DFT results

formula	symmetry	system	functional	remark	result
subsurface interstitial H under the ferromagnetic Ni(111) surface	-	most stable subsurface site at depths of 2.15 to 4.3 Å, 2.1 H per nm²	r2SCAN+rVV10 on rescaled rev-vdW-DF2 geometries	the same calculation in rev-vdW-DF2 missed its lab check on pure metals	ΔE_abs for ½ H₂(g) → H(abs) (exothermic negative) 0.16 eV; ΔE vs. H(ads) 0.75 eV
bare Mo(110) slab	-	C atom (bonded to 2 H and 2 C) of intact adsorbed Si(nPr)Cl3, adsorbed at an areal density of 0.89/nm²	r2SCAN ΔSCF on r2SCAN+rVV10 geometries	not checked against measurements; at best metastable, as a reacted form is lower	core-level C 1s binding-energy shift (relative to C bonded to 2 H and 2 C in gaseous Si(nPr)Cl3, after adding the adsorbate-free surface's work function) -1.01 eV; initial-state part of the C 1s shift (relative to C bonded to 2 H and 2 C in gaseous Si(nPr)Cl3, after adding the adsorbate-free surface's work function) 0.84 eV; final-state (screening) part of the C 1s shift (relative to C bonded to 2 H and 2 C in gaseous Si(nPr)Cl3, after adding the adsorbate-free surface's work function) -1.85 eV
the reaction CH3CH2CH2CH* → CH3CH2CH2C* + H* on Al-terminated θ-CuAl2(001)	-	-	RPBE//rev-vdW-DF2	the surface itself rearranges	activation energy from the adsorbed reactant 1.44 eV
Si	Fd3̄m, no. 227	gallium replacing silicon at the intrinsic stacking fault on the (111) plane, in the q = -1 charge state	r2SCAN (VASP)	-	net atomic charge of Ga from Bader analysis, site nearest the fault plane 0.1 e; distance from Ga on the site closest to the fault plane to its nearest Si neighbor 2.383 angstrom; off-center displacement of Ga at the site closest to the fault plane 0.01 angstrom; Q_Bader(Ga), far from the fault 0.1 e; minimum Ga–Si distance far from the fault plane 2.377 angstrom; distance of the Ga atom from its ideal site in the bulk-like region far from the fault 0.00 angstrom
freestanding (110)-oriented Hf₀.₅Zr₀.₅O₂ thin film 8 cation layers thick, cut from the ferroelectric orthorhombic Pca2_1 phase	-	polar axis along c, alternating Hf and Zr planes, 3 HCl adsorbed per 37 Å² surface cell on each side	r2SCAN+rVV10	not checked against measurements	interlayer spacing between cation layers 1 and 2 (numbered from the surface, averaged over both faces) 1.695 angstrom; interlayer spacing between cation layers 2 and 3 (numbered from the surface, averaged over both faces) 1.993 angstrom; interlayer spacing between cation layers 3 and 4 (numbered from the surface, averaged over both faces) 1.637 angstrom; interlayer spacing between cation layers 4 and 5 (numbered from the surface, averaged over both faces) 2.025 angstrom
bixbyite In₂O₃	Ia3̄, no. 206	native O interstitial (Oᵢ), charge 0, C1 symmetry, local vibrational mode: the only one, mainly a stretch of O-O	DFT-r2SCAN	its lab check passed, but had no case like this	mode frequency (harmonic) 917 cm⁻¹; harmonic LVM frequency with the defect's ¹⁶O replaced by ¹⁸O 893 cm⁻¹; harmonic LVM frequency (¹⁸O instead of ¹⁶O on one atom 1.49 Å away from the defect oxygen) 891 cm⁻¹
gaseous Pb(OMe)2	-	-	PBE0-D3(BJ)	-	shortest Pb-O distance, centre to ligand 2.066 angstrom; longest Pb-O bond length, centre to ligand 2.090 angstrom; q(Pb) of the central atom, IAO 0.98 e; QTAIM charge on the central Pb 1.24 e
monoclinic HfO₂	P2₁/c, no. 14	As at the O position (As_O), charge +2, spin 1/2, on the O site with 3 Hf at a mean 2.08 Å, about C1 symmetry, nucleus: O with 4 Hf at 2.13 to 2.28 Å, 2.79 Å from the atom with the most spin	r2SCAN on HSE06 geometries	this charge is never the stable one	e²qQ/h for ¹⁷O 0.63 MHz; Voronoi atomic spin population ρ 0.047 electrons
clean (001) face of TiSi₂ in the C54 structure	-	N atom (bonded to 2 H and N, and to Ti of the surface) of intact adsorbed N2H4, adsorbed at an areal density of 0.64/nm²	PBEsol ΔSCF on r2SCAN+rVV10 geometries	its lab check passed, but had no case like this; the thin slab distorts; the surface is metastable, as it has a lower form	EB(N 1s) (EF = 0, calibrated to one experimental line) 401.07 eV
gas-phase abstraction from TaCl₅ by CH₃ to form TaCl₄ and CH₃Cl	-	-	ωB97M-V//ωB97X-D3(BJ)	-	transmission coefficient κ (Eckart tunneling, highest TS, 100 °C) 1.3; transmission coefficient κ (Eckart tunneling, highest TS, 200 °C) 1.2; transmission coefficient κ (Eckart tunneling, highest TS, 300 °C) 1.1; transmission coefficient κ (Eckart tunneling, highest TS, 400 °C) 1.1
clean (001) surface of monoclinic WO₃	-	ordered monolayer of the sulfonic acid C8H18O3S (R-SO3H → RSO3* + H*, R = octyl, H* on a surface anion)	optB88-vdW on rev-vdW-DF2 geometries	this kind of calculation missed its lab check; at one density or more, protons moved, so the layer isn't quite the equation's product	molecular surface concentration (1.84 or 3.69, whichever has the lower energy per molecule) 3.69 molecules/nm²
4-layer stack of InSe in AbbA BaaB AccA CaaC stacking	-	bottom-up stacking notation, uppercase anions	optB86b-vdW	not checked against measurements	van der Waals gap between the facing atomic planes of layers 1 and 2 from the bottom 3.073 angstrom; van der Waals gap between the facing atomic planes of layers 2 and 3 from the bottom 3.002 angstrom; van der Waals gap between the facing atomic planes of layers 3 and 4 from the bottom 3.073 angstrom